The band of the bend of OH bonded to Si (the higher in wavenumber of 2 such; one mode per cell) at the reacting site after the step Zn-O-H* + Hf(NMe2)4 → Zn-O-Hf(NMe2)3* + HNMe2 (earlier: ZnMe2 binds at O-H and loses Me as CH4, then H2O replaces the grafted group's Me with OH, releasing CH4) on Q³ α-cristobalite SiO₂(101) surface (4.9 SiOH nm⁻²) (1.6 nm² cell) was studied in r2SCAN+rVV10 (remark: such values missed their lab check in r2SCAN+rVV10; the product may have lower forms), where its vibrational frequency in the harmonic approximation equals 1182 1/cm and its harmonic frequency ω of the deuterated analog (D for H) equals 867 1/cm.